PBEsol (partly with r2SCAN force constants) + T-matrix and Boltzmann transport predicts that a Mn_{i} center in 3C-carborundum (1 × 10^20 defects per cm^3, each with charge +2 and 5 unpaired electrons, no phonon scattering by free carriers) (remark: the same calculation in r2SCAN missed its lab check on dopants that give free carriers; the defect's scattering is probably a little low; leaves out scattering by the defect's spin or reorientation; may not be converged in the phonon mesh) has a lattice thermal conductivity at 300 K (free paths limited by boundaries to 20 nm) of 27.1 W/(m K), a lattice thermal conductivity at 300 K (free paths limited by boundaries to 100 nm) of 56.2 W/(m K) and a lattice thermal conductivity at 300 K (free paths limited by boundaries to 1000 nm) of 99.2 W/(m K).
PBEsol (partly with r2SCAN force constants) + T-matrix and Boltzmann transport gives an Al_{i} center in rutile germanium(IV) oxide in P42/mnm, tetragonal (charge state +3, free-carrier scattering neglected, directionally averaged) (remark: the same calculation in r2SCAN missed its lab check on dopants that give free carriers; the defect's scattering is probably a little low) a lattice thermal conductivity at 300 K (1e17 defects/cm³) of 44.9 W/(m K), a lattice thermal conductivity at 300 K (1e18 defects/cm³) of 44.5 W/(m K), a lattice thermal conductivity at 300 K (1e19 defects/cm³) of 41.3 W/(m K), a lattice thermal conductivity at 300 K (1e20 defects/cm³) of 27.6 W/(m K) and a lattice thermal conductivity at 300 K (1e21 defects/cm³) of 11.3 W/(m K).
r2SCAN + T-matrix and Boltzmann transport predicts that a W_{Ge} center in zinc-blende GeSi in F-43m, cubic (modeled as ordered, q = -2 defects at 1E20/cm³, no phonon scattering by electrons or holes) (remark: this method missed its lab check on dopants that give free carriers; the real, disordered material conducts heat much less well) has a lattice thermal conductivity at 300 K (free paths limited by boundaries to 20 nm) of 7.36 W/(m K), a lattice thermal conductivity at 300 K (free paths limited by boundaries to 100 nm) of 14.5 W/(m K) and a lattice thermal conductivity at 300 K (free paths limited by boundaries to 1000 nm) of 24.7 W/(m K).
r2SCAN + T-matrix and Boltzmann transport predicts that a Pt_{i} center in beta-trisilicon tetranitride (neutral, defect concentration 1 × 10²⁰ cm⁻³) (remark: this method missed its lab check; may not be converged in the phonon mesh; the change in the bonds probably reaches beyond the atoms calculated; this method makes the pure crystal's conductivity far too high) has a lattice thermal conductivity at 300 K (perpendicular to c) of 72.1 W/(m K) and a lattice thermal conductivity at 300 K (along c) of 165 W/(m K).